Simulation summary

| compound | case | method | remark | transition level above valence band of amorphous InGaZn4O7 (0/-1) [eV] |
|---|---|---|---|---|
| hydrogen interstitial close to the amorphous HfO2/amorphous InGaZn4O7 interface | distance to interface 1 = 3.4 Å, in a-InGaZn4O7, CN(O) = 1 at q = +1, CN(Zn) = 2 at q = -1 | DFT-r2SCAN | one site in one model; a metastable level in HSE06; the glass itself may hold the carrier; a charge may be bound only by the small cell; the same calculation in HSE06 missed its lab check | 0.67 |